O-covered TiN(111) (1 ML O in the sites the next N layer would occupy), 1/3 of the O carrying H, reaction O-H* + MoO2Cl2 → O-MoOCl2(OH)*, 0.93 nm² supercell; r²SCAN+rVV10 (remark: not checked against measurements); reaction energy to the adsorbed products, relative to the separated reactants -1.49 eV
ring opening of adsorbed cyclo[CCCH(O)CHCHCH] to CHCHCHCCCHO* on Rh(211); optB88-vdW//rev-vdW-DF2 (remark: not checked against measurements); Δ_rE for separately adsorbed species -0.18 eV
a-SiO2 slab with 4.1 surface OH per nm², reaction O-H* + Hf(NMe2)4 → O-Hf(NMe2)3* + HNMe2 (Hf(NMe2)4 = tetrakis(dimethylamido)hafnium) at a full inhibitor layer of butyltrihydroxysilane (bound by Si(nBu)(OH)3 + H* → SiC4H11O2* + H2O; 2.8 per nm²), 1.45 nm² supercell; r²SCAN+rVV10 (remark: not checked against measurements; one patch of a glass that a learned potential made; the separated products may be too high; the slab has a lower form); overall reaction energy, separated reactants to separated products -0.93 eV
a-HfO2 slab with 6.7 surface OH per nm², reaction GeH4 → GeH3* + H* (with the H going to the surface's O), 1.19 nm² supercell; r²SCAN+rVV10 (remark: not checked against measurements; one patch of a glass that a learned potential made; other bonds change too); reaction energy to the adsorbed products, relative to the separated reactants 0.33 eV
dissociation of adsorbed CCO into adsorbed C2 and O on Mo(110); r²SCAN+rVV10//rev-vdW-DF2 (remark: not checked against measurements); Δ_rE for separately adsorbed species -2.36 eV
dissociation of adsorbed WOBr2 into adsorbed WOBr and Br on W(110); RPBE//rev-vdW-DF2 (remark: this method puts whole depositions too far uphill); Δ_rE for separately adsorbed species -1.18 eV
Si44N62H26 supercell representing amorphous SiN:H with 20 at% H, reaction Si-H + H2S → Si-SH + H2 of one molecule with one Si-H bond, at one 1.47 Å Si–H bond selected for a low transition-state energy, attacked Si coordinated by 1 H and 3 N, leaving H by 1 Si; PBE0-D3(BJ) on r²SCAN+rVV10 geometries (remark: the same calculation in r2SCAN+rVV10 missed its lab check on reaction energies; the glass is a bond-switching model); reaction energy ΔE (from the isolated molecule and bare glass, byproduct released as gas, negative if favorable) 0.03 eV
amorphous WO3 with 4.1 OH per nm² (a model of tungsten's native oxide), reaction Hf(NMe2)4 → HfC8H24N4(H2)* (in which the surface's O-H bond parts, with what it took from the surface in brackets; Hf(NMe2)4 = tetrakis(dimethylamido)hafnium), 1.46 nm² cell; ωB97M-V//r²SCAN+rVV10 (remark: not checked against measurements; one patch of a glass that a learned potential made); reaction energy to the adsorbed products, relative to the separated reactants -3.63 eV
reaction N(CH3)2* → CH3NCH2* + H* on Si-terminated tetragonal MoSi2(112) precovered with 1.6 N(CH3)2 per nm², surface cell area 1.24 nm²; rev-vdW-DF2 (remark: not checked against measurements); Δ_rE for separately adsorbed species 0.33 eV
the reaction NiHCl* → NiCl* + H* on Ni(111); rev-vdW-DF2 (remark: this method puts whole depositions too far uphill); Δ_rE for separately adsorbed species 0.14 eV
the reaction Ti(CH3)2Cp2* → Ti(CH2)(CH3)Cp2* + H* on Si-terminated TiSi(210) (axes b < c < a); optB88-vdW//rev-vdW-DF2 (remark: this method puts whole depositions too far uphill); Δ_rE for separately adsorbed species -0.32 eV
reaction CN* → C* + N* on Hf/N-terminated HfN(100); optB88-vdW//rev-vdW-DF2 (remark: not checked against measurements; the program warned about an electronic state); Δ_rE for separately adsorbed species 2.43 eV